{"formula": "Hf5FeZn4", "sg": "P4/mmm, no. 123", "xc": "DFT (r2SCAN)", "formation energy per atom [eV per atom]": -0.23}